First-principles data

crystal	symmetry	case	theory	electron affinity χ [eV]
Ag2GeS2Se	Cmc21	(110) surface, 6.0 Å film	r2SCAN	4.0
(010)-oriented Mg2Cd2HgS5 surface	Cm, #8	4.1 Å film	rSCAN	3.7